Simulation summary

Co$_2$FeMg (R$\bar{3}$m, #166) | r2SCAN | largest atomic moment: 2.89 μB | magnetisation: 1.30 T | size of the spin polarisation at Fermi level: 63 % | lead of parallel spins over the best other order: 118 meV per magnetic atom
SrCoMoN3 (P21/c) | r2SCAN | volume: 14.6 Å³ per atom